Task: estimate the MEAM (force field) result for the (11-20) hcp Ir surface [P6$_{3}$/mmc] (film thickness 5.5 Å).
Answer: E$_{surf}$ 3.0 J m⁻²

Task: estimate the PET-MAD-S 1.6 (machine-learned potential) result for $\mathrm{Zn_{Au}}$ (site 1 of 3) in AuCuSn$_{2}$ [R3] (1 of 6 replaced).
Answer: energy of substitution 0.3 eV

Q: What does GGA-PBE give for Sn4Se5S3 [Cm]?
A: The ΔH$_{f}$ is -0.3 eV atom⁻¹.

Q: What does TPSS give for Ge$_{2}$SeSnTe$_{2}$ [Cm]?
A: The theoretical maximum gap around the Fermi energy is 0.390 eV and the theoretical electronic gap between occupied and empty levels is 0.390 eV.

Task: estimate the GGA-PBE result for As$_{2}$LuSc [P4/mmm].
Answer: volume 22 Å3/atom

Task: estimate the LDA result for a freestanding sheet of PbSe$_{2}$Zn [R3m] (N = 2 layers) (remark: doubtful).
Answer: E$_{vac}$ − E$_{VBM}$ 5.7 eV

Q: What does GGA-PBEsol give for Cs4Sn3PbI12 [Im-3m]?
A: The volume is 47 Å3/atom.

Q: What does GGA-PBEsol give for Al$_{2}$CuPt [P2$_{1}$]?
A: The ΔH$_{f}$ is -0.6 eV atom⁻¹.

Q: What does r²SCAN give for C$_{3}$Ta$_{2}$Zr [Pmmn]?
A: The average DOS within approximately ±0.4 eV of the Fermi level is 0.276 states/eV per atom.

Task: estimate the GGA-PBEsol result for the (010) surface of Na2ZnSnO4 [C2/m] (4.7 Å film).
Answer: theoretical E$_{g}$^dir 0.322 eV

Task: estimate the HSEsol result for $\mathrm{Vac_{Y}}^{0}$ in InN$_{4}$Sc$_{2}$Y [P2/m] (supercell of 32 atoms) (remark: doubtful: the moment doesn't fit the electron count, so bands are partly filled on this k-mesh).
Answer: theoretical maximum gap around the Fermi energy 1.662 eV, theoretical electronic gap between occupied and empty levels 0.000 eV, total spin magnetic moment of the cell 1.999 Bohr magnetons and maximum spin magnetic moment on a single atom 0.323 Bohr magnetons

Q: What does PBE0@PBE give for ordered BaTe$_{0.75}$S$_{0.25}$ [Pm-3m]?
A: The theoretical electronic band gap is 3.0 eV.

Task: estimate the GGA-PBE result for NbSi$_{4}$Ti [F222].
Answer: unit-cell edge length a 4.818 Å, unit cell dimension b 8.331 Å, c 8.638 Å, theoretical density 4.849 g/cm3, mean nearest-neighbour (NN) spacing 2.552 Å and minimum nearest-neighbour distance 2.533 Å

Task: estimate the r²SCAN result for rutile O$_{2}$V.
Answer: average DOS within approximately ±0.4 eV of the Fermi level 0.724 states/eV per atom

Q: What does revPBE+D3(BJ) give for a neutral Te vacancy (next to 3 P) in a sheet of AsPTe3 (30-atom cell, from the pure elements) (remark: doubtful: it includes the strain energy of another functional's geometry)?
A: The energy of formation is 1.8 eV.

Task: estimate the r²SCAN result for the (100) surface of B19 WIr [Pmma] (11.1 Å film).
Answer: E$_{surf}$ 2.8 J m⁻²

Task: estimate the LDA result for N$_{2}$TaW [P3m1].
Answer: unit-cell edge length a 3.018 Å, c 6.130 Å, theoretical density 13.49 g/cm3, mean nearest-neighbour (NN) spacing 1.957 Å and minimum nearest-neighbour distance 1.943 Å

Q: What does GGA-PBE give for Si substituting for B (site 2 of 4) in B2AlN3 [P3m1] (25% Si) (remark: doubtful: the moment doesn't fit the electron count, so bands are partly filled on this k-mesh)?
A: The total spin magnetic moment of the cell is 0.599 Bohr magnetons and the maximum spin magnetic moment on a single atom is 0.321 Bohr magnetons.

Q: What does GGA-PBE give for the (10-10) In$_{2}$La$_{3}$Sc surface [P-3m1] (film thickness 4.8 Å)?
A: The average DOS within approximately ±0.2 eV of the Fermi level is 1.542 states/eV per atom.

Q: What does LDA give for CdZnSe2 [P3m1]?
A: The ΔH$_{f}$ is -0.6 eV atom⁻¹.

Task: estimate the GGA-PBEsol result for the (11-20) CuMgSb$_{2}$Sr surface [P3m1] (film thickness 6.7 Å).
Answer: E$_{surf}$ 0.5 J m⁻²

Q: What does SevenNet-l3i5 (machine-learned potential) give for the (100) Pb$_{4}$Se$_{5}$Sn surface [I4/mmm] (film thickness 8.6 Å)?
A: The E$_{surf}$ is 0.2 J m⁻².

Task: estimate the LDA result for BW$_{2}$ [I4/mcm].
Answer: average DOS within approximately ±0.2 eV of the Fermi level 0.577 states/eV per atom

Task: estimate the GGA-PBE result for SrTe$_{3}$Ti [P6$_{3}$/mmc].
Answer: theoretical density 5.526 g/cm3, mean nearest-neighbour (NN) spacing 2.975 Å, unit-cell edge length a 7.595 Å, c 6.235 Å and mean nearest-neighbour (NN) distance of strontium for a coordination number of 12 3.774 Å

Q: What does SCAN give for In2Ga3BAl2P8 [Pm]?
A: The directional harmonic mean hole mass ⟨1/m$_{h}$*⟩⁻¹ is 0.265 m_e.

Task: estimate the MACE-MPA-0 (machine-learned potential) result for As$_{5}$Ga$_{2}$In$_{4}$P [Cm].
Answer: polycrystalline shear modulus in the Voigt-Reuss-Hill approximation 24.83 GPa, polycrystalline Young's modulus (Hill) 65.06 GPa, highest Gamma-point phonon wavenumber of the calculated cell 306.8 cm^-1, ΔH$_{mix}$ relative to In$_{2}$GaP$_{3}$ (Imm2) and In$_{2}$GaAs$_{3}$ (Imm2) -0.165 meV/atom, ν (Hill average) 0.310 and theoretical Vickers hardness (H$_{v}$, empirical model) 3.749 GPa

Task: estimate the r²SCAN result for a neutral Al-on-Rh antisite in RhCoAl2 [P4/mmm] (32-atom cell, from the pure elements).
Answer: energy of formation 2.4 eV

Q: What does GGA-PBE give for $\mathrm{In_{Ti}}$ (site 2 of 2) in O$_{4}$SiTi [P2] (1 of 6 replaced)?
A: The energy of substitution is 7.4 eV.

Task: estimate the PET-OMAD-S+D3(BJ) (machine-learned potential) result for $\mathrm{S_{W}}^{0}$ (site 2 of 2) in ordered W$_{0.75}$Mo$_{0.25}$S$_{2}$ [Imm2] (vs. pure elements, 24 atoms/cell).
Answer: energy of formation 5.2 eV

Q: What does HSE06@PBE give for $\mathrm{Vac_{O}}^{0}$ (next to 3 Al and 1 Mg) in ordered Mg$_{0.5}$Zn$_{0.5}$Al$_{2}$O$_{4}$ [F-43m] (supercell of 28 atoms)?
A: The theoretical maximum gap around the Fermi energy is 3.445 eV and the theoretical electronic gap between occupied and empty levels is 3.445 eV.

Task: estimate the GGA-PBE result for Ag$_{2}$Ru [Fm-3m].
Answer: ΔH$_{f}$ 1.0 eV atom⁻¹

Task: estimate the optB88-vdW result for Ga$_{2}$NP [R3m].
Answer: average DOS within approximately ±0.2 eV of the Fermi level 0.081 states/eV per atom